LaZrNO₂ [Pmma] by RPBE → electron effective mass 0.53 electron masses
CoAuInBi [Pmn2₁] by DFT (PBEsol) → density of states within about 0.2 eV of the Fermi level 0.613 states/eV per atom
Hg₄SSeTe₂ [Pm] by SevenNet-0 (machine-learned potential) (remark: without LO-TO splitting) → highest zone-center phonon 222 cm⁻¹
Mg4AlNbO8 [I-4] by SevenNet-l3i5 (machine-learned potential) → volume 13 Å³ per atom
BaAl₂HfO₆ [R32] by PBE0@PBE → calculated smallest direct gap 5.682 eV
GeSi₃ [Pmm2], at 3 GPa by DFT (PBE) → calculated smallest direct gap 0.568 eV
Na3ErV2O8 [P21/c] by PBE+U (remark: 4f levels left out) → calculated gap between filled and empty bands at the mesh's k-points, which can be wider than the band gap (0 if under 0.1 eV) 3.66 eV
LaSn₂Pb [P4/mmm] by PET-OMat-S (machine-learned potential) → formation energy -0.5 eV per atom